Computed values

We ran GGA-PBEsol on Ca2Pt2Si (C2/c) and found that its crystal density is 8.18 g cm⁻³ and its D(E_F) is 0.46 per eV per atom.

When ScNiSi3 (Cmmm) is calculated with r²SCAN+rVV10, the crystal density is 4.16 g cm⁻³, the signed distance to the hull of all other phases (positive above) is -26 meV per atom, the E_coh is 5.37 eV atom⁻¹ and the D(E_F) is 0.24 per eV per atom. When ScNiSi3 (Amm2) is measured, the density is 4.09 g/cm³ (measured density).

We ran r²SCAN on HfZr2Ti (P-6m2) and found that its crystal density is 7.81 g cm⁻³, its signed distance to the hull of all other phases (positive above) is 84 meV per atom, its E_coh is 5.55 eV atom⁻¹ and its D(E_F) is 0.74 per eV per atom.

We ran r²SCAN on K2Na3Au5H15 (Fmmm) and found that its crystal density is 6.02 g cm⁻³, its signed distance to the hull of all other phases (positive above) is 37 meV per atom and its E_coh is 2.45 eV atom⁻¹.

We ran r²SCAN on SrAgP (P63/mmc) and found that its crystal density is 5.38 g cm⁻³, its signed distance to the hull of all other phases (positive above) is -56 meV per atom and its E_coh is 3.57 eV atom⁻¹.

We ran r²SCAN on HfO(ClO2)2 (C2/m) and found that its crystal density is 3.44 g cm⁻³, its signed distance to the hull of all other phases (positive above) is 360 meV per atom and its E_coh is 4.00 eV atom⁻¹.

When BaSrCu4Ga2 (R-3m) is calculated with r²SCAN+rVV10, the crystal density is 6.05 g cm⁻³, the signed distance to the hull of all other phases (positive above) is 5 meV per atom, the E_coh is 3.60 eV atom⁻¹ and the D(E_F) is 0.41 per eV per atom.

When Cd2GeSe4 (I-4) is calculated with r²SCAN+rVV10, the crystal density is 5.51 g cm⁻³ and the E_coh is 3.06 eV atom⁻¹.

We ran r²SCAN on KCuS (P4/nmm) and found that its crystal density is 3.67 g cm⁻³ and its E_coh is 3.31 eV atom⁻¹.

When Cd4AlPS4 (I-4) is calculated with r²SCAN, the crystal density is 4.35 g cm⁻³, the signed distance to the hull of all other phases (positive above) is 14 meV per atom and the E_coh is 3.09 eV atom⁻¹.

When Rb2KSbCl6 (Fm-3m) is calculated with r²SCAN+rVV10, the crystal density is 2.68 g cm⁻³, the signed distance to the hull of all other phases (positive above) is 69 meV per atom and the E_coh is 3.11 eV atom⁻¹.

When KBaCu2P2 (P-3m1) is calculated with r²SCAN+rVV10, the crystal density is 4.48 g cm⁻³, the signed distance to the hull of all other phases (positive above) is 40 meV per atom, the E_coh is 3.70 eV atom⁻¹ and the D(E_F) is 0.22 per eV per atom.

We ran r²SCAN on Ca2TlIn3 (P3m1) and found that its crystal density is 6.35 g cm⁻³, its signed distance to the hull of all other phases (positive above) is 3 meV per atom, its E_coh is 2.78 eV atom⁻¹ and its D(E_F) is 0.15 per eV per atom.

When Y3MgN (Pm-3m) is calculated with r²SCAN, the crystal density is 4.36 g cm⁻³, the signed distance to the hull of all other phases (positive above) is 2 meV per atom and the D(E_F) is 0.79 per eV per atom.

We ran r²SCAN on B2 CuZn and found that its crystal density is 8.61 g cm⁻³, its signed distance to the hull of all other phases (positive above) is 2 meV per atom, its E_coh is 2.79 eV atom⁻¹ and its D(E_F) is 0.23 per eV per atom. As measured, it has a density of 8.32 g/cm³ (zhanghengite, calculated from X-ray cell).

We ran r²SCAN on Li2CaSnS4 (I-42m) and found that its crystal density is 2.90 g cm⁻³, its signed distance to the hull of all other phases (positive above) is 40 meV per atom and its E_coh is 3.90 eV atom⁻¹.

When NaLiY2O4 (C2) is calculated with GGA-PBEsol, the crystal density is 4.35 g cm⁻³.

We ran r²SCAN on Tl2Se (R-3m) and found that its crystal density is 7.94 g cm⁻³, its E_coh is 2.67 eV atom⁻¹ and its D(E_F) is 0.032 per eV per atom. Experiment gives Tl2Se (phase not stated) a density of 9.05 g/cm³ (298 K) and a cohesive energy of 2.37 eV per atom (heats of formation).

We ran optB86b-vdW on Li18Cu5Cl15 (Amm2) and found that its crystal density is 2.65 g cm⁻³, its signed distance to the hull of all other phases (positive above) is 39 meV per atom and its D(E_F) is 0.07 per eV per atom.

When NiAuSn2 (P63/mmc) (spin polarization neglected) is calculated with r²SCAN, the crystal density is 10.31 g cm⁻³, the E_coh is 3.82 eV atom⁻¹ and the D(E_F) is 0.361 per eV per atom.

When orthorhombic calcium chloride (Pnnm) is calculated with r²SCAN, the crystal density is 2.19 g cm⁻³, the signed distance to the hull of all other phases (positive above) is -252 meV per atom and the E_coh is 4.30 eV atom⁻¹. As measured, it has a density of 2.154 g/cm³ and a cohesive energy of 1217.4 kJ/mol (298.15 K, enthalpy of atomisation at 298 K).

We ran r²SCAN on HfTi2Os3 (P4/mmm) and found that its crystal density is 15.13 g cm⁻³, its signed distance to the hull of all other phases (positive above) is 29 meV per atom, its E_coh is 7.45 eV atom⁻¹ and its D(E_F) is 0.14 per eV per atom.

We ran r²SCAN on HgUO4 (Cmmm) and found that its crystal density is 8.96 g cm⁻³, its signed distance to the hull of all other phases (positive above) is -3 meV per atom and its E_coh is 5.18 eV atom⁻¹.

We ran r²SCAN on sinoite (disilicon dinitride oxide) and found that its crystal density is 2.80 g cm⁻³ and its E_coh is 6.18 eV atom⁻¹. Experiment gives it a density of 2.84 g/cm³ (sinoite).